DFT results

Crystal  Space group  Case  Theory  Remark  Result
layered hexagonal phase of GaN with a lanthanum cation fraction of 4.17%, constrained to stay flat  -  relaxed lattice parameters and positions (zero stress), one Ga46La2N48 SQS, no configurational averaging  HSE06 on r2SCAN+rVV10 geometries  not checked against measurements  energy relative to the wurtzite phase 467.9 meV per formula unit
amorphous In-Ga-Zn oxide (In:Ga:Zn = 1:2:1)  -  Ga atom (neighbours O at 1.84, 1.91, 1.91 and 1.92 Å; nearest metal In at 3.06 Å; 4.52 Å from the defect) at an O vacancy (charge +1; the missing O was bonded to 1 In, 1 Ga and 1 Zn; nearest metals In at 1.9 Å, Zn at 2.0 Å, Ga at 2.7 Å, Zn at 3.4 Å and Ga at 3.5 Å)  HSE06 on r2SCAN geometries  not checked against measurements; a learned potential made the glass; it may ionize in a larger cell; this method's Ga and In couplings were 30 to 70% too small in two measured radicals; the isotropic part lacks core polarization; this form is never the stable one in HSE06  isotropic ⁶⁹Ga hyperfine coupling 65.3 MHz; principal ⁶⁹Ga hyperfine value (smallest in size) 64.2 MHz; principal ⁶⁹Ga hyperfine value (middle in size) 64.4 MHz; principal ⁶⁹Ga hyperfine value (largest in size) 67.4 MHz
amorphous In-Ga-O with In:Ga = 1:1  -  hydroxyl's H at interstitial H (charge -1; with two electrons trapped on metals)  DFT-r2SCAN  such values missed their lab check, which had only other elements; a learned potential made the glass; some sites may ionize in a larger cell; some sites aren't minima in HSE06; most sites include a lasting rearrangement of the glass; most sites are probably less stable than at charge +1  size of the quadrupole coupling C_Q of ²H (mean over the 3 sites where its O is bonded to 1 In and 1 Ga) 0.247 MHz; size of the quadrupole coupling C_Q of ²H (mean over the 3 sites where its O is bonded to 1 In and 2 Ga) 0.213 MHz
PH3 on the hydroxylated (0001) face of alpha-phase Al2O3 bearing 15.3 bridging OH nm⁻²  -  intact molecule, surface coverage 0.73 nm^-2  RPA+rSE@PBEsol//r2SCAN+rVV10  not checked against measurements  adsorption energy (negative if bound) -0.29 eV
two-atom system of uncharged H and Ir in free space  -  lowest unrestricted SCF solution located  scalar-relativistic PBE0  unlike r2SCAN's  net number of unpaired spins (0.6 Å apart) 2; net number of unpaired spins (0.7 Å apart) 2; net number of unpaired spins (0.8 Å apart) 2
gaseous NbOCl3  -  -  PBE0-D3(BJ)  -  Nb-Cl distance (centre to ligand) 2.275 Å; Nb-O distance (centre to ligand) 1.669 Å; intrinsic atomic orbital charge on the central Nb 1.41 e; Bader charge on the central Nb 2.45 e
interstitial H near the Si0.5Ge0.5/Si(001) interface, with the Si0.5Ge0.5 pseudomorphic  -  0.0 Å into the Si from interface 1, bonded to 1 Ge + 1 Si at charge +1, bonded to 1 Si at charge -1  DFT-HSE06  one site in one model  net spin moment (charge state +1) 0.00 μB; length of the H atom's shortest bond, to Si (charge state +1) 1.556 Å; intrinsic atomic orbital (IAO) charge of the H atom (charge state +1) -0.12 e
W  Im-3m  free-standing 0.9 nm thick (110) film, 4 atomic layers, 300 K, current along [001]  DFT-r2SCAN  not checked against measurements  ballistic conductance per width 16.0 G₀/nm; ballistic conductance per cross-sectional area 1.38 ×10¹⁵ S/m²; ratio to the bulk's ballistic conductance per area 1.58; ratio to the bulk's conductivity (at the same constant relaxation time) 1.35
a-Si3N4 with 4.3 NH2/nm² and 4.3 NH/nm²  -  reaction N-H* + IMe → N* and (IMe·H)* (IMe = 1,3-dimethylimidazol-2-ylidene), 1.16 nm² of surface per supercell  ωB97M-V//r2SCAN+rVV10 with a CCSD(T) cluster correction  not checked against measurements; its edge-sharing tetrahedra may be unusually reactive; one patch of a glass that a learned potential made; the slab has a lower form  reaction energy (from the separated reactants to the adsorbed products) -0.58 eV
TiSi  Pnma  randomly placed Ti vacancies, 3.1 per 100 lattice sites, or 6% of the Ti sites  DFT-PBEsol  -  shortest distance from Ti to the nearest Ti 3.09 Å; shortest distance from Ti to the nearest Si 2.50 Å; shortest distance from Si to the nearest Si 2.34 Å
the Cu vacancy on Al/Cu-terminated D513 Cu2Al3(10-10)  -  ideal cut, lowest-energy termination  DFT-PBEsol  not checked against measurements; its lowest form is Cu vacancy plus Al on Cu's site plus Cu on Al's site; this ideal face wouldn't be stable in equilibrium  effective formation energy (against the bulk, stoichiometric crystal at 300 °C) -0.17 eV
amorphous In-Ga-Zn-O (In:Ga:Zn = 1:4:1)  -  O atom (bonded to 1 In, 2 Ga and 1 Zn; 3.05 Å from the defect) at interstitial H (charge -1; as H on metal; nearest metals In at 1.9 Å, In at 2.0 Å, Zn at 2.8 Å, In at 2.9 Å and Ga at 3.2 Å)  HSE06 on r2SCAN geometries  such values missed their lab check; a learned potential made the glass; usually not the lowest form at this charge  quadrupole coupling C_Q of ¹⁷O 2.46 MHz
copper  Fm-3m  Cl-P complex formed by replacing two Cu atoms with one Cl and one P, 108-site supercell, pair separation 4.59 Å, lattice-site separation 4.37 Å, 2 common host neighbors  DFT-r2SCAN  -  change in the relaxation volume on pairing 0.2 Å³; largest displacement of a host atom 0.11 Å; Bader charge of Cl -0.61 e; shortest Cl-Cu distance 2.47 Å; displacement of Cl off the lattice site 0.20 Å; Bader charge of P -0.56 e
magnesium substituted for titanium at the (011) twin boundary in C54-structured TiSi2  -  boundary solute density of one atom per 1.13 nm², a, b and c assigned from shortest to longest axis  RPBE  not checked against measurements  segregation energy from a substitutional site in bulk TiSi2 (negative if bound) (most stable site) -0.64 eV
AlN(10-10), with one OH on each top Al and one H on each top N, after adsorbing 4.3 HCl per nm²  -  removal of one surface atom as AlCl3(g), periodic surface cell, 0.93 nm² in area  HSE06//r2SCAN+rVV10  not checked against measurements; a rebuilt layer, which a real surface needn't reach; an upper bound; the starting surface has a lower form  removal energy (at the easiest site found, with any ligands taken from the surface) 4.40 eV
low-density a-InGaZnO4 (ρ = 5.53 g/cm³)  -  O atom (neighbours Ga at 1.85 Å (which has 3 O), Zn at 1.94 Å (4 O), In at 2.12 Å (6 O); 2.89 Å from the defect) at an O vacancy (charge 0; the missing O was bonded to 1 In, 1 Ga and 1 Zn; nearest metals Ga at 1.6 Å, In at 1.8 Å, Zn at 1.9 Å, Zn at 3.1 Å and Zn at 3.1 Å)  HSE06 ΔSCF on r2SCAN geometries  not checked against measurements; a learned potential made the glass; includes a lasting rearrangement of the glass  core-level O 1s binding-energy shift (relative to its element's mean in the defect-free film) -0.40 eV
fully OH-functionalized Si(111), one OH per top-layer atom  -  surface O atom (bonded to Si, and to Mo of the adsorbate; 0.1 Å below the adsorbate-free surface's top heavy atom) beside the adsorbed product of the step O-H* + MoO2Cl2 → O-MoO2Cl* + HCl, surface coverage 0.87 nm⁻²  r2SCAN on r2SCAN+rVV10 geometries  an idealized termination; the product may have lower forms; less sure, as electrons probably drifted into a level that the hole pulls down  Bader charge of O (with the core hole, counting its charge) -0.80 e
TiN(111) with a complete O monolayer at the would-be N positions and 1/3 ML of H bound to O  -  C atom (in C4H12N, which has no bond to the surface; bonded to 2 H and 2 C; one of 2 alike) of reacted BuNH2 (turned into C4H12N (with H from the slab, with no bond to the surface)), surface coverage 1.08 nm⁻²  r2SCAN on r2SCAN+rVV10 geometries  an idealized termination; other products may be lower; the hole is probably overscreened in this small cell; a charge-transfer final state, so the main line may lie higher  Bader charge of C (with the core hole, counting its charge) -1.10 e; adsorbate's gain of Bader electrons with the core hole (which overstates the charge transfer) 0.56
a-Ga2O3  -  Ga atom (neighbours O at 1.83, 1.87, 1.87 and 1.88 Å; nearest metal Ga at 2.97 Å; 4.08 Å from the defect) at an O vacancy holding one H (charge 0; as H on metal; the missing O was bonded to 3 Ga; nearest metals Ga at 2.2 Å, Ga at 2.4 Å, Ga at 2.6 Å, Ga at 3.1 Å and Ga at 3.3 Å)  HSE06 on r2SCAN geometries  a learned potential made the glass; this form is never the stable one in HSE06  net s spin on the atom (in its PAW sphere) 0.002 electrons; net p spin on the atom (in its PAW sphere) 0.003 electrons; net d spin on the atom (in its PAW sphere) 0.001 electrons
gas-phase dissociation La(CF3)2⁺ (rearranged) → La(CF3)⁺ (rearranged) + CF3  -  -  ωB97M-V//ωB97X-D3(BJ)  not checked against measurements  dissociation energy at 0 K 2.96 eV
C2H4 adsorption complex on an amorphous SiO2 surface carrying Si-CH3 groups (4.1 groups/nm²)  -  intact molecule, surface coverage 0.69 nm^-2  ωB97M-V//r2SCAN+rVV10  not checked against measurements; one small patch, and a learned potential made the glass; at best metastable, as a reacted form is lower in r2SCAN+rVV10  adsorption energy (negative if bound) -0.35 eV
CFO* dissociation to CO* + F* at the (110) surface of molybdenum  -  -  rev-vdW-DF2  not checked against measurements  reaction energy (each species adsorbed separately) -1.31 eV
silicon dangling bond with two Si neighbors and one O neighbor, near the interface between Si(001) and HfSiO4  -  0.6 Å into the Si from interface 2, the lower (001) face of Si against HfSiO4, total charge +1, reaction: Si-H + H on an anion → bare Si + H2  HISS  one path at one site in one model; the reactants have a lower arrangement; the same calculation in HSE06 missed its lab check  energy of the initial state relative to the neutral dangling bond alone, H2 in the gas and a hole at the valence edge of Si -1.16 eV
O_i defect in amorphous In-Ga-Zn oxide, cation ratio In:Ga:Zn = 5:1:6  -  charge -1, with O bonded to Zn at 1.96 Å, In at 2.14 Å, In at 2.22 Å, Ga at 2.34 Å  DFT-r2SCAN  a learned potential made the glass  Bader charge of that O -1.13 e